crystal  case  method  remark  result
reaction Hf(N(CH3)2)(NH)* + H* → Hf(NH)* + HN(CH3)2* on Hf/N-terminated HfN(100)  -  r2SCAN+rVV10//rev-vdW-DF2  the same calculation in rev-vdW-DF2 missed its lab check; the program warned about an electronic state; the saddle is only one stage's, and another may be higher; DFT didn't follow the whole path  ΔE‡ from the separately adsorbed reactants 2.70 eV
Cl interstitial in amorphous InGaZnO<sub>4</sub>  averaged over sites, E<sub>F</sub> = CBM, ½Cl<sub>2</sub> reference  DD-PBE0  a learned potential made the glass; not checked against measurements  defect formation energy, q = -1 -1.13 eV